Relaxed structures from a DFT study of P on Sb's site at the Ga core of the 90° Shockley partial in GaSb (F-43m)

They can include metastable forms and reference structures, such as a clean host or a free molecule. Learned potentials proposed many of the starting structures, and made any amorphous part.

The defect in the dipole's cell (Ga288PSb287, charge +2), relaxed in r2SCAN:
576
Lattice="21.2393 -21.3152 0.0118 23.7565 21.3152 -0.032 0 0 17.3492" pbc="T T T"
Ga 19.481 -13.747 0.006
Sb 11.881 -11.094 0.017
Sb 19.444 -11.086 0.009
Sb 26.921 -11.074 -0.002
Ga 14.398 -10.172 0.004
Ga 21.952 -10.205 0.004
Sb 29.431 -7.57 0.002
Sb 21.985 -7.546 0.012
Ga 24.493 -6.656 0.007
Ga 31.92 -6.702 0.02
Ga 16.981 -6.646 0.011
Sb 31.968 -4.052 0.019
Sb 17.105 -3.987 0.008
Sb 24.61 -3.997 0.01
Ga 19.654 -3.108 0.016
Ga 27.121 -3.102 0
Sb 3.702 -0.472 0.006
Sb 19.971 -0.459 0.043
Ga 22.497 0.455 0.009
Sb 22.847 3.098 0.011
Sb 38.349 3.063 -0.002
Sb 15.497 3.211 0.025
Ga 17.983 4.04 0.017
Ga 25.375 4.006 0.004
Ga 40.843 4.021 -0.02
Sb 33.097 6.603 0.02
Sb 18.059 6.675 0.015
Sb 25.496 6.662 0.002
Ga 28.019 7.54 0.002
Ga 35.627 7.523 -0.01
Ga 20.546 7.556 0.004
Sb 13.128 10.184 -0.012
Sb 20.57 10.203 0.005
Sb 28.06 10.204 -0.005
Ga 15.613 11.047 0.03
Ga 23.057 11.099 -0.008
Ga 30.577 11.085 0.005
Sb 23.016 13.755 -0.014
Sb 30.552 13.755 -0.017
Ga 18.056 14.573 -0.016
Ga 25.507 14.641 -0.021
Ga 20.403 18.182 -0.025
Ga 33.073 3.909 0.068
Sb 15.584 13.683 0.07
Ga 34.469 -3.261 0.189
Ga 14.934 0.651 0.41
Sb 34.989 -0.681 0.693
Ga 12.653 0.648 1.511
Sb 37.629 -0.658 1.91
Sb 13.215 -3.783 2.027
Sb 11.893 3.158 2.029
Sb 28.185 -14.61 2.142
Ga 13.159 -6.5 2.125
Sb 7.478 -0.468 2.144
Sb 31.102 -0.5 2.123
Ga 26.274 0.458 2.1
Ga 42.506 0.473 2.128
Sb 4.578 3.114 2.144
Ga 7.012 4.073 2.073
Ga 9.422 7.577 2.103
Sb 21.65 17.286 2.143
Ga 24.117 18.19 2.136
Sb 23.771 20.85 2.139
Sb 18.384 -18.191 2.169
Ga 20.871 -17.289 2.168
Sb 20.749 -14.638 2.17
Ga 15.654 -13.792 2.175
Ga 23.239 -13.75 2.163
Sb 15.65 -11.101 2.17
Sb 23.2 -11.097 2.169
Sb 30.634 -11.11 2.153
Ga 33.13 -10.286 2.163
Ga 10.623 -10.163 2.188
Ga 18.176 -10.207 2.181
Ga 25.689 -10.202 2.17
Sb 33.115 -7.662 2.169
Sb 25.717 -7.552 2.173
Sb 10.637 -7.459 2.168
Sb 18.214 -7.535 2.193
Ga 20.742 -6.66 2.184
Ga 28.212 -6.677 2.166
Sb 5.425 -4.008 2.176
Sb 20.865 -3.997 2.195
Sb 28.304 -4.021 2.168
Ga 38.005 -3.273 2.165
Ga 30.798 -3.158 2.19
Ga 7.94 -3.12 2.203
Ga 15.859 -3.063 2.158
Ga 23.393 -3.097 2.177
Sb 23.72 -0.447 2.165
Ga 4.918 0.464 2.16
Sb 19.14 3.1 2.189
Sb 26.634 3.103 2.159
Ga 36.933 3.859 2.161
Ga 21.643 3.999 2.182
Ga 29.206 3.965 2.163
Ga 14.299 4.165 2.155
Sb 29.295 6.64 2.162
Sb 36.884 6.569 2.151
Sb 21.759 6.652 2.174
Sb 14.356 6.767 2.177
Ga 31.84 7.502 2.202
Ga 16.854 7.564 2.184
Ga 24.259 7.555 2.17
Sb 16.856 10.194 2.194
Sb 24.299 10.212 2.165
Sb 31.869 10.2 2.172
Ga 19.333 11.086 2.174
Ga 26.803 11.1 2.161
Sb 19.29 13.732 2.169
Sb 26.774 13.761 2.153
Ga 21.763 14.632 2.157
Ga 29.282 14.647 2.154
Ga 35.589 -6.815 2.279
Sb 16.358 -0.451 2.318
Ga 18.867 0.454 2.257
Sb 34.287 3.009 2.29
Sb 35.56 -4.184 2.378
Ga 33.548 0.443 2.61
P 12.618 -0.349 3.973
Ga 12.135 -2.763 4.239
Sb 41.225 -0.465 4.234
Ga 29.869 0.446 4.243
Ga 38.649 0.453 4.194
Ga 10.736 4.081 4.207
Sb 22.123 -18.201 4.336
Ga 24.591 -17.291 4.33
Sb 16.968 -14.647 4.337
Sb 24.476 -14.647 4.334
Ga 19.479 -13.759 4.337
Ga 26.951 -13.759 4.327
Sb 11.882 -11.107 4.348
Sb 19.447 -11.099 4.341
Sb 26.908 -11.117 4.334
Ga 29.392 -10.257 4.323
Ga 14.39 -10.156 4.326
Ga 21.955 -10.215 4.339
Sb 21.991 -7.557 4.344
Sb 29.384 -7.625 4.334
Sb 14.414 -7.456 4.303
Ga 31.883 -6.851 4.338
Ga 24.493 -6.659 4.34
Ga 9.402 -6.488 4.34
Sb 31.881 -4.235 4.333
Sb 24.61 -4.004 4.339
Sb 9.458 -3.751 4.324
Ga 4.109 -3.139 4.337
Ga 27.115 -3.111 4.333
Sb 3.743 -0.477 4.324
Sb 27.38 -0.457 4.309
Ga 1.232 0.462 4.315
Sb 15.407 3.07 4.292
Sb 22.866 3.103 4.344
Sb 38.318 3.097 4.314
Sb 8.219 3.297 4.299
Ga 17.912 3.967 4.35
Ga 25.395 4.006 4.33
Ga 40.839 4.008 4.299
Sb 18.029 6.626 4.35
Sb 10.655 6.716 4.271
Sb 25.516 6.67 4.331
Ga 20.522 7.524 4.34
Ga 35.627 7.506 4.33
Ga 13.131 7.599 4.344
Ga 28.041 7.561 4.326
Sb 13.116 10.221 4.346
Sb 20.558 10.178 4.336
Sb 28.091 10.236 4.324
Ga 23.044 11.086 4.334
Ga 30.617 11.144 4.331
Sb 23.008 13.743 4.327
Sb 30.629 13.84 4.316
Ga 18.054 14.594 4.347
Ga 25.498 14.631 4.319
Sb 25.379 17.288 4.308
Ga 20.409 18.199 4.308
Ga 16.963 -6.612 4.362
Sb 39.217 -4.074 4.359
Sb 17.047 -3.94 4.38
Ga 19.622 -3.091 4.361
Ga 14.965 0.388 4.412
Ga 22.535 0.454 4.373
Ga 8.132 0.708 4.355
Sb 30.433 3.061 4.359
Sb 33.091 6.592 4.402
Ga 15.62 11.03 4.371
Sb 15.602 13.657 4.409
Ga 34.289 -3.289 4.544
Sb 19.98 -0.445 4.451
Ga 33.055 3.896 4.465
Sb 33.797 -0.696 5.067
Ga 11.902 0.618 5.993
Sb 31.146 -0.673 6.263
Sb 37.663 -0.505 6.426
Ga 42.486 0.461 6.408
Sb 11.89 3.214 6.405
Sb 23.797 20.865 6.448
Sb 18.36 -18.201 6.504
Ga 20.856 -17.303 6.505
Sb 20.737 -14.648 6.51
Sb 28.191 -14.599 6.511
Ga 23.231 -13.763 6.509
Ga 15.701 -13.738 6.505
Sb 15.673 -11.066 6.491
Sb 23.19 -11.109 6.512
Sb 30.638 -11.104 6.491
Ga 10.623 -10.171 6.514
Ga 18.196 -10.198 6.508
Ga 25.679 -10.22 6.503
Ga 33.123 -10.248 6.528
Sb 25.698 -7.572 6.51
Sb 33.111 -7.624 6.534
Sb 10.635 -7.468 6.509
Sb 18.233 -7.537 6.51
Ga 20.757 -6.66 6.512
Ga 28.192 -6.714 6.505
Ga 13.162 -6.538 6.475
Sb 28.253 -4.071 6.509
Sb 5.44 -4.008 6.493
Sb 20.881 -4.003 6.512
Sb 13.222 -3.826 6.465
Ga 30.742 -3.274 6.482
Ga 37.962 -3.169 6.507
Ga 7.958 -3.115 6.463
Ga 23.407 -3.102 6.509
Sb 23.747 -0.455 6.527
Ga 4.913 0.469 6.482
Ga 26.257 0.476 6.5
Sb 4.594 3.12 6.484
Sb 19.12 3.094 6.523
Sb 26.616 3.118 6.509
Ga 21.637 3.99 6.507
Ga 29.167 4.003 6.498
Ga 37.038 3.99 6.521
Ga 7.026 4.086 6.525
Ga 14.388 4.069 6.487
Sb 21.758 6.65 6.508
Sb 14.355 6.699 6.498
Sb 29.28 6.667 6.505
Sb 36.949 6.658 6.496
Ga 16.846 7.547 6.52
Ga 24.263 7.547 6.499
Ga 31.817 7.542 6.537
Ga 9.433 7.577 6.456
Sb 16.853 10.182 6.539
Sb 24.304 10.207 6.498
Sb 31.861 10.225 6.509
Ga 19.336 11.066 6.506
Ga 26.81 11.094 6.493
Sb 19.303 13.709 6.5
Sb 26.78 13.758 6.484
Ga 21.766 14.644 6.493
Ga 29.289 14.643 6.48
Sb 21.657 17.301 6.482
Ga 24.127 18.204 6.478
Ga 35.598 -6.802 6.583
Sb 35.567 -4.173 6.65
Ga 15.817 -3.007 6.575
Sb 7.457 -0.464 6.574
Ga 18.639 0.462 6.586
Sb 34.519 3.062 6.633
Sb 16.008 -0.345 6.748
Ga 35.236 0.489 6.943
Sb 11.137 -0.469 8.304
Ga 30.132 0.448 8.546
Ga 38.9 0.438 8.544
Sb 14.438 -7.498 8.631
Ga 11.749 -3.082 8.58
Sb 27.545 -0.46 8.603
Sb 41.384 -0.466 8.613
Sb 30.469 3.09 8.638
Ga 10.711 4.093 8.623
Sb 10.671 6.719 8.614
Sb 25.42 17.317 8.642
Sb 22.125 -18.205 8.67
Ga 24.597 -17.304 8.675
Sb 24.489 -14.65 8.673
Sb 16.971 -14.632 8.679
Ga 19.481 -13.746 8.682
Ga 26.952 -13.717 8.676
Sb 11.88 -11.094 8.688
Sb 19.443 -11.085 8.684
Sb 26.923 -11.077 8.673
Ga 14.4 -10.183 8.66
Ga 21.952 -10.205 8.681
Ga 29.414 -10.209 8.659
Sb 29.429 -7.566 8.674
Sb 21.985 -7.546 8.687
Ga 24.493 -6.657 8.682
Ga 31.92 -6.702 8.696
Ga 9.309 -6.64 8.685
Ga 16.983 -6.647 8.678
Sb 31.966 -4.052 8.693
Sb 39.208 -4.099 8.651
Sb 9.226 -3.973 8.68
Sb 17.111 -3.987 8.682
Sb 24.609 -3.997 8.685
Ga 4.162 -3.107 8.675
Ga 19.659 -3.106 8.683
Ga 27.121 -3.102 8.674
Sb 19.984 -0.457 8.68
Sb 3.835 -0.443 8.714
Ga 1.264 0.458 8.665
Ga 8.665 0.515 8.713
Ga 22.507 0.458 8.662
Sb 22.851 3.102 8.68
Sb 38.349 3.065 8.673
Sb 8.282 3.153 8.651
Sb 15.535 3.241 8.706
Ga 33.071 3.908 8.742
Ga 25.377 4.009 8.676
Ga 40.844 4.023 8.656
Ga 18.012 4.065 8.698
Sb 33.096 6.603 8.694
Sb 18.077 6.696 8.692
Sb 25.499 6.666 8.675
Ga 28.022 7.545 8.676
Ga 35.625 7.523 8.662
Ga 13.151 7.574 8.669
Ga 20.562 7.571 8.68
Sb 13.132 10.195 8.667
Sb 20.581 10.216 8.68
Sb 28.064 10.209 8.67
Ga 15.618 11.053 8.708
Ga 23.068 11.112 8.667
Ga 30.581 11.09 8.682
Sb 15.586 13.687 8.746
Sb 23.029 13.768 8.66
Sb 30.559 13.762 8.662
Ga 18.058 14.577 8.66
Ga 25.522 14.657 8.655
Ga 20.403 18.184 8.651
Ga 34.466 -3.262 8.864
Ga 14.972 0.683 9.066
Sb 34.983 -0.682 9.369
Ga 12.707 0.665 10.108
Sb 37.623 -0.656 10.585
Sb 13.249 -3.882 10.708
Sb 11.897 3.149 10.745
Sb 18.389 -18.188 10.841
Ga 20.878 -17.29 10.843
Sb 20.752 -14.638 10.843
Sb 28.198 -14.614 10.823
Ga 15.652 -13.788 10.847
Ga 23.243 -13.752 10.841
Sb 15.647 -11.097 10.841
Sb 23.201 -11.098 10.844
Sb 30.634 -11.098 10.821
Ga 33.131 -10.281 10.844
Ga 25.69 -10.203 10.845
Sb 33.116 -7.658 10.846
Sb 25.716 -7.552 10.848
Ga 28.211 -6.677 10.842
Ga 13.177 -6.569 10.78
Sb 28.302 -4.021 10.843
Ga 38.004 -3.27 10.839
Ga 15.874 -3.053 10.834
Sb 31.097 -0.5 10.8
Sb 23.711 -0.445 10.833
Ga 26.267 0.457 10.773
Ga 42.526 0.477 10.788
Sb 4.601 3.1 10.827
Sb 26.63 3.102 10.833
Ga 36.931 3.86 10.835
Ga 29.203 3.963 10.837
Ga 7.027 4.067 10.805
Ga 14.303 4.16 10.835
Sb 29.292 6.637 10.836
Sb 36.882 6.57 10.824
Sb 21.769 6.659 10.849
Ga 9.426 7.592 10.777
Ga 24.266 7.563 10.845
Sb 24.307 10.222 10.84
Sb 31.867 10.194 10.848
Ga 19.338 11.092 10.849
Ga 26.812 11.114 10.836
Sb 19.296 13.737 10.843
Sb 26.791 13.778 10.828
Ga 21.769 14.639 10.83
Ga 29.299 14.677 10.832
Sb 21.659 17.292 10.815
Ga 24.128 18.196 10.807
Sb 23.8 20.858 10.791
Ga 10.621 -10.174 10.863
Ga 18.173 -10.206 10.854
Sb 10.637 -7.476 10.85
Sb 18.209 -7.533 10.866
Ga 20.738 -6.656 10.856
Sb 5.465 -3.97 10.855
Sb 20.863 -3.993 10.868
Ga 30.796 -3.158 10.865
Ga 23.391 -3.095 10.85
Ga 7.974 -3.031 10.885
Ga 5.123 0.465 10.881
Ga 18.918 0.451 10.899
Sb 19.158 3.105 10.865
Ga 21.653 4.005 10.855
Sb 14.364 6.766 10.86
Ga 31.838 7.498 10.876
Ga 16.86 7.57 10.861
Sb 16.862 10.199 10.871
Ga 35.591 -6.812 10.955
Sb 7.731 -0.356 11.033
Sb 16.431 -0.44 10.953
Sb 34.285 3.008 10.964
Sb 35.56 -4.183 11.053
Ga 33.544 0.443 11.286
Sb 12.687 -0.4 12.605
Ga 12.075 -2.992 12.916
Sb 41.232 -0.462 12.893
Ga 29.861 0.444 12.919
Ga 38.655 0.455 12.862
Ga 10.671 4.129 12.919
Sb 10.665 6.749 12.934
Sb 22.128 -18.201 13.008
Ga 24.599 -17.299 13.007
Sb 24.483 -14.653 13.007
Sb 16.965 -14.64 13.012
Ga 19.478 -13.757 13.01
Ga 26.958 -13.759 13.004
Sb 11.881 -11.112 13.024
Sb 19.444 -11.096 13.015
Sb 26.908 -11.117 13.009
Ga 29.393 -10.257 12.999
Ga 14.392 -10.162 13.006
Ga 21.953 -10.212 13.012
Sb 21.986 -7.553 13.018
Sb 29.385 -7.626 13.009
Sb 14.412 -7.469 12.989
Ga 31.882 -6.849 13.013
Ga 24.49 -6.658 13.014
Ga 16.958 -6.612 13.036
Ga 9.384 -6.516 13.023
Sb 31.88 -4.234 13.009
Sb 39.22 -4.07 13.032
Sb 24.606 -4.002 13.014
Sb 9.414 -3.803 13.018
Ga 4.114 -3.12 13.006
Ga 19.622 -3.087 13.037
Ga 27.112 -3.112 13.009
Sb 3.77 -0.459 12.97
Sb 27.37 -0.457 12.986
Ga 1.256 0.464 12.968
Ga 22.535 0.453 13.049
Sb 15.448 3.096 12.971
Sb 22.866 3.102 13.021
Sb 30.43 3.059 13.034
Sb 38.319 3.099 12.986
Sb 8.216 3.226 12.992
Ga 17.932 3.989 13.024
Ga 25.393 4.003 13.006
Ga 40.839 4.013 12.97
Sb 18.042 6.64 13.026
Sb 25.514 6.667 13.006
Ga 20.531 7.534 13.015
Ga 35.626 7.503 13.005
Ga 13.139 7.608 13.025
Ga 28.037 7.556 13.001
Sb 13.125 10.227 13.023
Sb 20.564 10.185 13.011
Sb 28.086 10.229 12.999
Ga 15.626 11.037 13.047
Ga 23.049 11.092 13.008
Ga 30.609 11.134 13.006
Sb 23.013 13.748 13
Sb 30.619 13.823 12.993
Ga 18.058 14.598 13.021
Ga 25.502 14.639 12.992
Sb 25.387 17.295 12.979
Ga 20.412 18.201 12.978
Sb 17.049 -3.939 13.057
Sb 19.984 -0.442 13.125
Ga 15.169 0.426 13.101
Ga 33.053 3.893 13.14
Sb 33.089 6.589 13.077
Sb 15.607 13.662 13.085
Ga 34.289 -3.288 13.219
Ga 8.823 0.665 13.34
Sb 33.796 -0.695 13.743
Ga 11.09 0.665 14.411
Sb 31.144 -0.672 14.938
Sb 37.669 -0.504 15.097
Ga 42.481 0.46 15.069
Sb 11.832 3.151 15.052
Ga 9.431 7.575 15.124
Ga 24.122 18.202 15.145
Sb 23.785 20.864 15.092
Sb 18.356 -18.2 15.175
Ga 20.852 -17.302 15.173
Sb 20.736 -14.647 15.182
Sb 28.19 -14.606 15.186
Ga 23.23 -13.762 15.176
Ga 15.7 -13.733 15.184
Sb 15.669 -11.059 15.177
Sb 23.189 -11.108 15.183
Sb 30.637 -11.106 15.168
Ga 10.62 -10.179 15.191
Ga 18.194 -10.195 15.184
Ga 25.678 -10.218 15.175
Ga 33.121 -10.248 15.201
Sb 25.697 -7.57 15.184
Sb 33.112 -7.624 15.209
Sb 10.633 -7.483 15.187
Sb 18.228 -7.534 15.187
Ga 20.753 -6.656 15.189
Ga 28.193 -6.717 15.181
Ga 13.163 -6.558 15.175
Sb 28.253 -4.073 15.184
Sb 5.422 -4.018 15.164
Sb 20.877 -3.999 15.19
Sb 13.212 -3.866 15.173
Ga 30.742 -3.274 15.158
Ga 37.965 -3.169 15.18
Ga 7.914 -3.071 15.154
Ga 23.404 -3.101 15.187
Ga 15.805 -3.013 15.247
Sb 7.321 -0.453 15.2
Sb 23.735 -0.453 15.212
Ga 4.846 0.459 15.181
Ga 26.248 0.474 15.181
Sb 4.591 3.117 15.164
Sb 19.12 3.088 15.199
Sb 26.612 3.116 15.186
Ga 14.317 4.008 15.151
Ga 21.635 3.986 15.186
Ga 29.164 4 15.174
Ga 37.04 3.99 15.195
Ga 7.03 4.08 15.171
Sb 21.755 6.645 15.184
Sb 14.34 6.654 15.17
Sb 29.278 6.664 15.18
Sb 36.95 6.659 15.172
Ga 16.825 7.529 15.194
Ga 24.259 7.542 15.175
Ga 31.815 7.537 15.213
Sb 16.846 10.168 15.213
Sb 24.298 10.201 15.173
Sb 31.858 10.218 15.183
Ga 19.329 11.058 15.18
Ga 26.803 11.087 15.168
Sb 19.299 13.703 15.174
Sb 26.771 13.749 15.159
Ga 21.762 14.639 15.166
Ga 29.275 14.637 15.154
Sb 21.653 17.298 15.153
Ga 35.599 -6.801 15.258
Sb 35.569 -4.171 15.324
Ga 18.663 0.452 15.285
Sb 34.52 3.062 15.308
Sb 16.055 -0.356 15.458
Ga 35.241 0.49 15.615
Sb 11.084 -0.391 16.955
Ga 11.7 -2.994 17.23
Ga 30.133 0.449 17.222
Ga 38.905 0.436 17.217
Ga 10.685 4.082 17.23
Sb 22.109 -18.203 17.344
Ga 24.58 -17.297 17.331
Sb 24.482 -14.645 17.345
Ga 26.946 -13.712 17.336
Ga 29.416 -10.216 17.336
Sb 14.432 -7.484 17.338
Ga 9.3 -6.638 17.35
Sb 39.208 -4.102 17.325
Sb 9.212 -3.973 17.337
Ga 4.132 -3.126 17.341
Sb 27.547 -0.461 17.278
Sb 41.39 -0.466 17.284
Ga 1.178 0.453 17.341
Ga 8.588 0.457 17.302
Sb 8.263 3.119 17.304
Sb 30.471 3.09 17.313
Sb 10.657 6.706 17.291
Ga 13.139 7.56 17.328
Sb 25.395 17.299 17.316
Sb 16.972 -14.634 17.354
